Crystal & Space group & Functional & Transverse elastic wave velocity in the polycrystal [km s⁻¹] & Debye temperature from elastic constants [K] \\
\hline
MgSn3Se4 & Pm-3m, cubic & WC & 2.320 & 260.3 \\
CoNi2PdSi8 & Pmm2, orthorhombic & SevenNet-0 (machine-learned potential) & 1.838 & 259.0 \\
CsKSiF6 & F-43m & SevenNet-l3i5 (machine-learned potential) & 1.249 & 158.2 \\
Zn8SeS6O & F-43m, cubic & MACE-MPA-0 (machine-learned potential) & 2.654 & 328.4 \\